- CdHg$_{5}$Se$_{2}$Te$_{4}$ (Cm): MACE-MPA-0 (machine-learned potential) formation energy -0.25 eV per atom
- ZnTl$_{2}$SiP$_{4}$ (I$\bar{4}$2m): r2SCAN meta-GGA formation energy -0.09 eV per atom
- CdZn4SSe4 (R3m): PET-OMat-S (machine-learned potential) formation energy -0.69 eV per atom
- TaVSi$_{2}$P$_{2}$ (P4mm): PET-OMat-S (machine-learned potential) formation energy -0.57 eV per atom
- Mg$_{2}$RhAu$_{4}$ (I4/mmm): PET-OMat-S (machine-learned potential) formation energy -0.41 eV per atom
- NbTi$_{5}$C$_{6}$ (P$\bar{3}$m1): DFT (PBEsol) formation energy -0.89 eV per atom
- CsPO$_{3}$ (Immm): PBEsol+D3(BJ) formation energy -2.29 eV per atom [measured: CsPO3 (phase not stated): formation enthalpy = -296.7 kcal/mol, or -2.573 eV/atom (298 K)]
- InGaSbAs (P3m1): optB88-vdW formation energy -0.13 eV per atom
- Ta$_{5}$Pt (C2/m): SevenNet-0 (machine-learned potential) formation energy -0.28 eV per atom
- Cu3In2 (P-3m1): r²SCAN+SOC formation energy -0.01 eV per atom
- NiAu$_{4}$Cu$_{2}$ (I4/mmm): SevenNet-0 (machine-learned potential) formation energy 0.03 eV per atom
- PdCuAl$_{2}$ (P4/mmm): SCAN+rVV10 (remark: doubtful: it includes the strain energy of another functional's geometry) formation energy -0.70 eV per atom